When Ag5Ni3Pt [Imm2] (collinear AFM, moments changing sign from one (100) plane to the next) is calculated with DFT-PBEsol (remark: doubtful: a label or description may not fit the structure that was computed), the DOS within ~0.4 eV of EF is 1.052 states/eV per atom, the maximum atom-resolved spin moment is 0.395 μB and the energy with respect to the ferromagnetically initialized state is 3.50 meV per Ni atom.